First-principles data

orthorhombic ZnSiN2 (space group Pna21), -1.5% uniaxial strain along [100] by PBEsol => mean atomic volume 10.2 A^3/atom
Fe$_7$Ni (space group Im-3m), -1.6% biaxial strain in the (111) plane by EAM (force field) => mean atomic volume 11.2 A^3/atom
Cd$_3$In$_2$GeO$_8$ (space group Cm), -3% uniaxial strain along [100] by MACE-MPA-0 (machine-learned potential) => mean atomic volume 14.1 A^3/atom
HgZnSSe (space group P3m1) by LDA => mean atomic volume 23.0 A^3/atom
WMoN$_2$ (space group P6$_3$/mmc), -0.8% biaxial strain in the (0001) plane by PBEsol => mean atomic volume 9.8 A^3/atom
InAlNBr (space group R3m) by rev-vdW-DF2 => mean atomic volume 21.2 A^3/atom
MgZn3O4 (space group Pm-3m) by SevenNet-l3i5 (machine-learned potential) => mean atomic volume 10.1 A^3/atom
IrNiGe$_2$ (space group Pmn2$_1$), +1% biaxial strain in the (001) plane by PBEsol => mean atomic volume 14.5 A^3/atom
In$_4$Se$_3$S (space group P3m1), P3m1 order with 17% unlike pairs by optB88-vdW => mean atomic volume 30.0 A^3/atom
PtGe$_3$Se$_3$Te (space group P4/mmm) by PET-MAD-S 1.6 (machine-learned potential) => mean atomic volume 21.6 A^3/atom
Ba4Cr6WO16 (space group Fmm2) by PBE+U => mean atomic volume 19.6 A^3/atom
VSnS$_2$Se$_2$ (space group P3m1), +0.8% biaxial strain in the (0001) plane by PBE+D3(BJ) => mean atomic volume 21.2 A^3/atom
Al$_4$SbAs$_2$P (space group P-42m) by PBE => mean atomic volume 24.4 A^3/atom
rock-salt strontium monotelluride (space group Fm-3m) by r2SCAN => mean atomic volume 37.8 A^3/atom
CdHgCl4 (space group P-4m2) by PBE+D3(BJ) => mean atomic volume 26.3 A^3/atom
Fe$_3$Co$_2$Pd (space group P4/mmm) by revTPSS => mean atomic volume 11.8 A^3/atom
Cr$_2$WMoN$_4$ (space group Pmm2), -0.75% biaxial strain in the (001) plane by PBEsol => mean atomic volume 9.0 A^3/atom
Cd$_6$SeS$_2$Te$_3$ (space group P31m) by r²SCAN+SOC => mean atomic volume 30.7 A^3/atom
CsCl-type lithium auride (space group Pm-3m) by r²SCAN+D3(BJ) => mean atomic volume 14.5 A^3/atom
GaScN$_2$ (space group P-4m2) by PBEsol => mean atomic volume 12.8 A^3/atom
PdAu3 (space group I4/mmm) by PET-OMat-S (machine-learned potential) => mean atomic volume 17.2 A^3/atom
Fe$_2$Ni (space group Fm-3m) by MACE-MPA-0 (machine-learned potential) => mean atomic volume 14.1 A^3/atom
Hf$_2$TiC$_3$ (space group P-3m1) by PET-MAD-S 1.6 (machine-learned potential) => mean atomic volume 11.8 A^3/atom
Mo2SSe3 (space group P-3m1) by PET-OMat-S+D3(BJ) (machine-learned potential) => mean atomic volume 19.2 A^3/atom